rigid-ion Morse (force field) gives rutile tin dioxide (Pnnm starting model) an energy relative to the rutile structure of 0.000 meV/atom. GGA-PBEsol predicts that rutile GeO2 (space group P42/mnm) (started as Pnnm) has an energy relative to the rutile structure of 0.000 meV/atom. SCAN gives titanium dioxide (TiO₂) (space group P3₁21) (remark: doubtful: it includes the strain energy of another functional's geometry) an energy relative to the rutile structure of 160.7 meV/atom.